crystal; system; method; remark; result
protonolysis reaction IrF6(g) + H2O2(g) → Ir(OOH)F5(g) + HF(g); -; r2SCAN-D4 on a saddle from the learned potential OrbMol-v2; "not checked against measurements; DFT didn't confirm this saddle; strong spin-orbit coupling is left out"; TS electronic energy relative to isolated reactants (doublet surface) 117.3 kJ/mol
bare hexagonal La2O3(0001); ordered monolayer of the carboxylic acid C13H26O2 (R-COOH → RCOO* + H*, R = dodecyl, H* on a surface anion), 2.99 molecules per nm², 2 per cell; r2SCAN+rVV10 on rev-vdW-DF2 geometries; "this kind of calculation missed its lab check; such changes were mostly too negative; includes a rearrangement of the surface"; ΔWF upon coating (vacuum-level offset, band bending not included) -0.89 eV